DFT results

PBE run on Cs₂Pt (P4₂/mnm) finished: calculated density = 4.64 g/cc, cohesive energy = 2.31 eV/atom
r2SCAN+rVV10 run on GaSe₂Zn₂ (Pmm2) finished: calculated density = 5.45 g/cc, decomposition energy ΔEd (compound minus competing phases) = 97 meV atom⁻¹, cohesive energy = 2.93 eV/atom, DOS at EF = 0.15 per eV per atom
PBE run on Al₂LiMgNiY (Cmcm) finished: calculated density = 3.36 g/cc, cohesive energy = 3.55 eV/atom, DOS at EF = 0.62 per eV per atom
r2SCAN+U run on Cl₆CrMo (P3̄1m) finished: calculated density = 2.79 g/cc, decomposition energy ΔEd (compound minus competing phases) = 43 meV atom⁻¹
r2SCAN+rVV10 run on CrI₃Rb (C2/c) finished: calculated density = 4.55 g/cc, decomposition energy ΔEd (compound minus competing phases) = 5 meV atom⁻¹, cohesive energy = 2.82 eV/atom
r2SCAN run on Co₂FeIr₅ (C2/m) finished: calculated density = 17.67 g/cc, cohesive energy = 6.24 eV/atom, DOS at EF = 0.892 per eV per atom
r2SCAN run on AlNa₃P₂ (Ibam) finished: calculated density = 1.96 g/cc, decomposition energy ΔEd (compound minus competing phases) = -73 meV atom⁻¹, cohesive energy = 2.92 eV/atom; vs expt.: density 1.94 g/cm³ (orthorhombic, X-ray density)
r2SCAN run on Ga₃Os (P4₂/mnm) finished: calculated density = 9.30 g/cc, cohesive energy = 4.45 eV/atom